Calculated properties

[r2SCAN shifted to the HSE06 gap] Sr5ZrTi4O15 (P4/mmm): photon energy at which the direct absorption coefficient reaches 1 μm⁻¹ = 3.82 eV, calculated absorption onset relative to the band gap = 0.51 eV, photon energy at which the direct absorption coefficient reaches 10 μm⁻¹ = 4.17 eV, optical absorption coefficient for vertical transitions at a wavelength of 589 nm = 0.00 per μm, η_max of an ideal 0.5 μm thick solar cell (direct transitions only) = 0.2 %
[r2SCAN shifted to the HSE06 gap] AgAsO4Pb (P-1): photon energy at which the direct absorption coefficient reaches 1 μm⁻¹ = 3.73 eV, calculated absorption onset relative to the band gap = 0.31 eV, photon energy at which the direct absorption coefficient reaches 10 μm⁻¹ = 4.22 eV, optical absorption coefficient for vertical transitions at a wavelength of 589 nm = 0.00 per μm, η_max of an ideal 0.5 μm thick solar cell (direct transitions only) = 0.4 %
[r2SCAN+rVV10 shifted to the HSE06 gap] B8Br6P4 (P-1): photon energy at which the direct absorption coefficient reaches 1 μm⁻¹ = 4.42 eV, calculated absorption onset relative to the band gap = 0.23 eV, photon energy at which the direct absorption coefficient reaches 10 μm⁻¹ = 4.70 eV, optical absorption coefficient for vertical transitions at a wavelength of 589 nm = 0.00 per μm, η_max of an ideal 0.5 μm thick solar cell (direct transitions only) = 0.0 %
[r2SCAN+rVV10 shifted to the HSE06 gap] C16H12Cl2HgN4O2 (P-1): photon energy at which the direct absorption coefficient reaches 1 μm⁻¹ = 3.48 eV, calculated absorption onset relative to the band gap = 0.62 eV, photon energy at which the direct absorption coefficient reaches 10 μm⁻¹ = 3.53 eV, optical absorption coefficient for vertical transitions at a wavelength of 589 nm = 0.00 per μm, η_max of an ideal 0.5 μm thick solar cell (direct transitions only) = 1.1 %
[r2SCAN+rVV10 shifted to the HSE06 gap] Br6GeInSc (P312): photon energy at which the direct absorption coefficient reaches 1 μm⁻¹ = 3.16 eV, calculated absorption onset relative to the band gap = 0.16 eV, photon energy at which the direct absorption coefficient reaches 10 μm⁻¹ = 3.27 eV, optical absorption coefficient for vertical transitions at a wavelength of 589 nm = 0.00 per μm, η_max of an ideal 0.5 μm thick solar cell (direct transitions only) = 2.9 %
[r2SCAN shifted to the HSE06 gap] F2Ge2O3 (P-1): photon energy at which the direct absorption coefficient reaches 1 μm⁻¹ = 3.82 eV, calculated absorption onset relative to the band gap = 0.35 eV, photon energy at which the direct absorption coefficient reaches 10 μm⁻¹ = 5.68 eV, optical absorption coefficient for vertical transitions at a wavelength of 589 nm = 0.00 per μm, η_max of an ideal 0.5 μm thick solar cell (direct transitions only) = 0.2 %
[r2SCAN+rVV10 shifted to the HSE06 gap] C6H24N4O8 (P-1): photon energy at which the direct absorption coefficient reaches 1 μm⁻¹ = 6.25 eV, calculated absorption onset relative to the band gap = 0.07 eV, photon energy at which the direct absorption coefficient reaches 10 μm⁻¹ = 8.29 eV, optical absorption coefficient for vertical transitions at a wavelength of 589 nm = 0.00 per μm, η_max of an ideal 0.5 μm thick solar cell (direct transitions only) = 0.0 %
[r2SCAN+rVV10 shifted to the HSE06 gap] BeBr3Rb (C2/m): photon energy at which the direct absorption coefficient reaches 1 μm⁻¹ = 6.12 eV, calculated absorption onset relative to the band gap = 0.15 eV, photon energy at which the direct absorption coefficient reaches 10 μm⁻¹ = 6.82 eV, optical absorption coefficient for vertical transitions at a wavelength of 589 nm = 0.00 per μm, η_max of an ideal 0.5 μm thick solar cell (direct transitions only) = 0.0 %
[r2SCAN shifted to the HSE06 gap] Dion–Jacobson layered perovskite Ca2NaNb4O13Rb: photon energy at which the direct absorption coefficient reaches 1 μm⁻¹ = 4.06 eV, calculated absorption onset relative to the band gap = 1.05 eV, photon energy at which the direct absorption coefficient reaches 10 μm⁻¹ = 4.67 eV, optical absorption coefficient for vertical transitions at a wavelength of 589 nm = 0.00 per μm, η_max of an ideal 0.5 μm thick solar cell (direct transitions only) = 0.0 %
[r2SCAN shifted to the HSE06 gap with spin–orbit coupling] Rb4U3O8(AsO4)2 (P21/m): photon energy at which the direct absorption coefficient reaches 1 μm⁻¹ = 3.67 eV, calculated absorption onset relative to the band gap = 0.05 eV, photon energy at which the direct absorption coefficient reaches 10 μm⁻¹ = 4.10 eV, optical absorption coefficient for vertical transitions at a wavelength of 589 nm = 0.00 per μm, η_max of an ideal 0.5 μm thick solar cell (direct transitions only) = 0.7 %
[r2SCAN shifted to the HSE06 gap] weberite-type Ag2F7InMg: photon energy at which the direct absorption coefficient reaches 1 μm⁻¹ = 4.35 eV, calculated absorption onset relative to the band gap = 0.91 eV, photon energy at which the direct absorption coefficient reaches 10 μm⁻¹ = 6.90 eV, optical absorption coefficient for vertical transitions at a wavelength of 589 nm = 0.00 per μm, η_max of an ideal 0.5 μm thick solar cell (direct transitions only) = 0.2 %
[r2SCAN shifted to the HSE06 gap] F6K2RbSb (R3): photon energy at which the direct absorption coefficient reaches 1 μm⁻¹ = 5.90 eV, calculated absorption onset relative to the band gap = 0.01 eV, photon energy at which the direct absorption coefficient reaches 10 μm⁻¹ = 6.02 eV, optical absorption coefficient for vertical transitions at a wavelength of 589 nm = 0.00 per μm, η_max of an ideal 0.5 μm thick solar cell (direct transitions only) = 0.0 %
[r2SCAN shifted to the HSE06 gap] Pb2Cd(BO3)2 (C2/m): photon energy at which the direct absorption coefficient reaches 1 μm⁻¹ = 4.21 eV, calculated absorption onset relative to the band gap = 0.62 eV, photon energy at which the direct absorption coefficient reaches 10 μm⁻¹ = 4.65 eV, optical absorption coefficient for vertical transitions at a wavelength of 589 nm = 0.00 per μm, η_max of an ideal 0.5 μm thick solar cell (direct transitions only) = 0.0 %
[r2SCAN+U+rVV10 shifted to the HSE06 gap] K3Tl3CrBr8 (C2/m): photon energy at which the direct absorption coefficient reaches 1 μm⁻¹ = 2.96 eV, calculated absorption onset relative to the band gap = 0.09 eV, photon energy at which the direct absorption coefficient reaches 10 μm⁻¹ = 5.99 eV, optical absorption coefficient for vertical transitions at a wavelength of 589 nm = 0.00 per μm, η_max of an ideal 0.5 μm thick solar cell (direct transitions only) = 1.4 %
[r2SCAN+rVV10 shifted to the HSE06 gap] rubidium guanidinate (CH4N3Rb) (Pnma): photon energy at which the direct absorption coefficient reaches 1 μm⁻¹ = 5.58 eV, calculated absorption onset relative to the band gap = 0.16 eV, photon energy at which the direct absorption coefficient reaches 10 μm⁻¹ = 6.06 eV, optical absorption coefficient for vertical transitions at a wavelength of 589 nm = 0.00 per μm, η_max of an ideal 0.5 μm thick solar cell (direct transitions only) = 0.0 %
[r2SCAN+rVV10 shifted to the HSE06 gap] C13H11Cl2N3O3 (P21): photon energy at which the direct absorption coefficient reaches 1 μm⁻¹ = 2.99 eV, calculated absorption onset relative to the band gap = 0.00 eV, photon energy at which the direct absorption coefficient reaches 10 μm⁻¹ = 3.41 eV, optical absorption coefficient for vertical transitions at a wavelength of 589 nm = 0.00 per μm, η_max of an ideal 0.5 μm thick solar cell (direct transitions only) = 4.4 %